Computed values

the gas-phase dissociative ionization e⁻ + CoHF → CoH + F⁺ + 2 e⁻ | ωB97M-V//ωB97X-D3(BJ) (remark: not checked against measurements) | E$_{th}$ (thermochemical, 0 K): 22.34 eV
a bilayer of H-MoSTe (S-Mo-Te from the bottom) on WSe2 in AbA CbC stacking, sites lettered from the bottom, anions in capitals, strained to a common lattice | HSE06 on r2SCAN+rVV10 geometries (remark: not checked against measurements) | energy of the valence band top at the Gamma point measured from the vacuum level above: -3.926 eV | fraction of the VBM probability density in layer 1 from the bottom: 67 % | fraction of the VBM probability density in layer 2 from the bottom: 33 % | conduction band edge E$_c$ at 0.56 of the Γ–K distance from the zone center, relative to the vacuum level on the upper side: -3.129 eV | contribution of layer 1 from the bottom to the conduction band minimum: 2 % | contribution of layer 2 from the bottom to the conduction band minimum: 98 %